Calculated properties

formula & case & theory & work function [eV] \\
\hline
1T-titanium diselenide & free-standing 2D crystal, 2-layer slab & GGA-PBEsol & 5.5 \\